Calculated properties

RPBE//r2SCAN+rVV10 run on Si(100)-2×1 fully terminated by H–Si–Si–H dimers, reaction Si-H* + Ge2H6 → Si-GeH3* + GeH4 (ligand exchange on a hydrogen-ended surface; GeH3 = germyl), 1.18 nm² supercell (remark: not checked against measurements) finished: ΔE‡ relative to the adsorbed reactants = 2.24 eV, E(TS) − E(separated reactants) = 2.62 eV, backward activation energy from the adsorbed product complex = 1.16 eV, maximum rise in energy from any state to a later one on the full reaction and desorption profile = 2.62 eV
ωB97M-V//r2SCAN+rVV10 run on F-terminated β-Ga2O3(010) (11.6 F/nm²), ligand transfer F* + AlCl(CH3)2 → Cl* + AlF(CH3)2, which hands Cl to a top Ga atom (originally bonded to 3 F and 2 O), 1.37 nm² surface cell (remark: r2SCAN+rVV10 missed its lab check on barriers; a higher saddle may lie on the way; a lower path may exist; the surface is metastable, as it has a lower form) finished: reaction barrier with respect to the adsorbed reactant = 0.36 eV, energy of the TS referenced to the separated reactants = -1.96 eV, backward barrier from the adsorbed product state = 0.27 eV
rev-vdW-DF2//r2SCAN+rVV10 run on β-Si3N4(0001) at surface densities of 6.0 F nm⁻² and 6.0 NH nm⁻², etch step (*N)2SiF2 + CHF3(g) → (*N)SiF3 + *N(CHF2) (CHF3 breaking the Si-N back bond; once the site has reacted with 1 HF; the site also has a dative bond to *NH2), 1.50 nm² surface cell (remark: r2SCAN+rVV10 missed its lab check on barriers) finished: reaction barrier measured from the adsorbed initial state = 2.56 eV, ΔE‡ measured from the separated reactants = 2.33 eV, reverse activation barrier = 1.96 eV, overall energy barrier (largest rise from any state to a later one) = 2.56 eV
RPBE//r2SCAN+rVV10 run on otherwise H-terminated Ge(110), reaction PH2* + H* → PH* + H2(g) (elimination from an adsorbed fragment; the group's H leaves with the other site's H) at two bonded surface atoms (Ge-PH2 and Ge-H), 1.36 nm² surface cell (remark: not checked against measurements) finished: forward reaction barrier, Ea,fwd = 1.79 eV, maximum uphill energy along the full pathway through desorption, from any state to any later one = 1.79 eV
HSE06-D3(BJ)//r2SCAN+rVV10 run on otherwise H-covered Ge(001)-2×1, reaction SiH2Cl2(g) → SiH2Cl* + Cl* (dissociative adsorption; SiH2Cl goes to the Ge atom and Cl to the Ga atom) at the two atoms of one dimer (bare Ge and bare Ga), 2.56 nm² cell (remark: r2SCAN+rVV10 missed its lab check on barriers) finished: activation energy with respect to the adsorbed reactant = 0.62 eV, apparent barrier referenced to separated reactants = -0.07 eV, overall energy barrier (largest rise from any state to a later one) = 0.62 eV
r2SCAN+rVV10 run on non-crystalline Na2Si2O5, reaction Na-O + NH3 → Na-NH2 + H-O of one molecule with one Na-O bond, one 2.2 Å Na–O bond picked for a low transition state and a low product, attacked Na bonded to 3 O, leaving O bonded to 1 Si and 2 Na at 87° and 145° to the bond (remark: barely checked against measurements; a learned potential made the glass; other bonds change too; probably about 0.2 eV too low, to judge by coupled cluster on molecules; the search is unsure in glasses with a metal) finished: energy barrier relative to the most stable pre-reaction complex at the bond = 0.98 eV
r2SCAN+rVV10 run on monolayer hexagonal BN, reaction NH3 → NH2* + H* (dissociative adsorption), 1.35 nm² supercell (remark: this method missed its lab check on barriers) finished: ΔE‡ relative to the adsorbed reactants = 1.80 eV, E(TS) − E(separated reactants) = 1.66 eV, activation energy of the backward reaction = 0.09 eV, overall energy barrier (largest rise from any state to a subsequent one) = 1.80 eV
r2SCAN on r2SCAN+rVV10 geometries run on non-crystalline TiSi2O6, reaction Si-O + H2O → Si-OH + H-O of one molecule with one Si-O bond, at one 1.64 Å bond selected for low product energy, attacked Si coordinated by 4 O, leaving O by 1 Si and 1 Ti, Si–O–Ti angle 140° (remark: barely checked against measurements; a learned potential made the glass; other bonds change too; probably about 0.2 eV too low, to judge by coupled cluster on molecules; the search is unsure in glasses with a metal; includes the molecule's move from another atom, where it may react more easily) finished: energy barrier relative to the most stable pre-reaction complex at the bond = 1.13 eV
HSE06-D3(BJ)//r2SCAN+rVV10 run on fluorinated α-Al2O3(0001) with 10.2 F/nm², ligand transfer F* + AlCl2(CH3) → Cl* + AlFCl(CH3), which hands Cl to a top Al atom (originally bonded to 2 O and 2 F), 1.37 nm² surface cell (remark: r2SCAN+rVV10 missed its lab check on barriers; a higher saddle may lie on the way; a lower path may exist; the starting site has a lower form) finished: reaction barrier with respect to the adsorbed reactant = 0.67 eV, energy of the TS referenced to the separated reactants = -1.02 eV, backward barrier from the adsorbed product state = 0.38 eV
HSE06-D3(BJ)//r2SCAN+rVV10 run on otherwise clean adatom-terminated Ge(111)(2×2), reaction I* + H* → HI(g) (recombinative desorption) at an adatom and the nearest rest atom (Ge-I and Sn-H), 1.66 nm² surface cell (remark: r2SCAN+rVV10 missed its lab check on barriers; the saddle may be that of another motion) finished: forward reaction barrier, Ea,fwd = 1.07 eV, backward barrier from the adsorbed products = 0.09 eV, maximum uphill energy along the full pathway through desorption, from any state to any later one = 1.45 eV
r2SCAN+rVV10 run on otherwise clean GaAs(111)A-2×2, reaction C(CH3)3* → H* + CH2C(CH3)2(g) (β-hydride elimination; the group's β H atom goes to a surface As atom that is bonded to its site) at two bonded surface atoms (Ga-C(CH3)3 and bare As), 1.66 nm² surface cell (remark: not checked against measurements) finished: forward reaction barrier, Ea,fwd = 1.93 eV, backward barrier from the adsorbed products = 0.47 eV
HSE06-D3(BJ)//r2SCAN+rVV10 with a ωB97M-V cluster correction run on (101)-oriented alpha-cristobalite SiO2 with a silanol number of 4.9 OH/nm2 (all single silanols), reaction O-SiHMe(OEt)* + H2O → O-SiHMe(OH)* + EtOH (co-reactant's ligand exchange; following O-H* + SiHMe(OEt)2 → O-SiHMe(OEt)* + EtOH; the grafted Si is bonded to one O of the surface), 1.63 nm² supercell (remark: r2SCAN+rVV10 missed its lab check on barriers; a higher saddle may lie on the way) finished: ΔE‡ relative to the adsorbed reactants = 1.40 eV, E(TS) − E(separated reactants) = 0.64 eV, backward activation energy from the adsorbed product complex = 1.37 eV
PBE0-D3(BJ) on r2SCAN+rVV10 geometries run on non-crystalline Ta2O5, reaction Ta-O + H2S → Ta-SH + H-O of one molecule with one Ta-O bond, single reaction site picked for a low TS: breaking bond 1.84 Å, first shell of attacked Ta 6 O, first shell of leaving O 2 Ta, angle at leaving atom 141° (remark: barely checked against measurements; a learned potential made the glass; other bonds change too; probably about 0.2 eV too low, to judge by coupled cluster on molecules; the search is unsure in glasses with a metal; includes the molecule's move from another atom, where it may react more easily; the attacked bond doesn't fully break; a higher saddle may lie on the way) finished: energy barrier relative to the most stable pre-reaction complex at the bond = 0.72 eV
r2SCAN+rVV10 run on non-crystalline La2Si2O7, reaction Si-O + H2S → Si-SH + H-O of one molecule with one Si-O bond, at one 1.61 Å bond of the attacked SiO4 unit, selected for low transition-state energy, the leaving O bound to 1 Si and 2 La at 99° and 109° from the bond (remark: barely checked against measurements; a learned potential made the glass; other bonds change too; probably about 0.2 eV too low, to judge by coupled cluster on molecules; the search is unsure in glasses with a metal; includes the molecule's move from another atom, where it may react more easily; the attacked bond doesn't fully break) finished: energy barrier relative to the most stable pre-reaction complex at the bond = 0.50 eV
ωB97M-V//r2SCAN+rVV10 run on clean (110) face of InSb, reaction GaCl3(g) → GaCl2* + Cl* (dissociative adsorption; GaCl2 goes to the Sb atom and Cl to the In atom) at two bonded surface atoms (bare In and bare Sb), 1.80 nm² surface cell (remark: r2SCAN+rVV10 missed its lab check on barriers) finished: activation energy with respect to the adsorbed reactant = 0.81 eV, apparent barrier referenced to separated reactants = -1.26 eV, barrier for the reverse reaction = 0.43 eV
rev-vdW-DF2//r2SCAN+rVV10 run on bare NiO(100) surface, ligand transfer O* + SOCl2 → O-SOCl* + Cl*, which hands Cl to a top Ni atom (originally bonded to 5 O), 1.38 nm² surface cell (remark: not checked against measurements; a higher saddle may lie on the way; a surface atom is also pulled from its site; the saddle covers only a later part of the step; the saddle may be that of another motion) finished: reaction barrier with respect to the adsorbed reactant = 0.59 eV